First-principles data

With DFT (r2SCAN), we obtain for Al on Hf's site next to Al on Hf's site in monoclinic HfO2 (space group P21/c) a transition level ε(2-/0) measured from the VBM of 0.94 eV. Calculations on Li on Sr's site in SrZnPF (space group P4/nmm) with DD-RSH-CAM yield a transition level ε(1-/0) measured from the VBM of 0.05 eV and a transition level ε(1-/0) measured down from the CBM of 2.20 eV. Calculations on N vacancy in C20H10BF2N3S4 (space group P-1) (site 2i at 0.26 0.86 0.28) with r²SCAN+rVV10 with HSE06 band edges yield a transition level ε(1-/0) measured from the VBM of 1.09 eV and a transition level ε(1-/0) measured down from the CBM of 1.30 eV. With hybrid DFT (HSE06), we obtain for an O<sub>i</sub> center in tetragonal SrMoO<sub>4</sub> (remark: further charges may be stable) a transition level ε(0/1+) measured from the VBM of 1.17 eV, a transition level ε(0/1+) measured down from the CBM of 4.07 eV, a transition level ε(1-/0) measured from the VBM of 3.50 eV, a transition level ε(1-/0) measured down from the CBM of 1.74 eV, a transition level ε(2-/1-) measured from the VBM of 3.54 eV and a transition level ε(2-/1-) measured down from the CBM of 1.70 eV.